DFT results

Within PET-OMat-S (machine-learned potential), Al2PSb [R3m] is found to have an average volume per atom of 25.3 A^3/atom.
Within PET-OMat-S (machine-learned potential), Au$_{4}$PbGeP$_{4}$ [No. 38] (+1.5% (010) biaxial strain) is found to have an average volume per atom of 21.4 A^3/atom.
Within PBE, ordered Mg$_{2}$Si$_{0.5}$Ge$_{0.5}$ [No. 166] (+1.6% (0001) biaxial strain) is found to have an average volume per atom of 22.3 A^3/atom.
Within PBEsol, Ni$_{8}$CO [No. 123] is found to have an average volume per atom of 10.1 A^3/atom.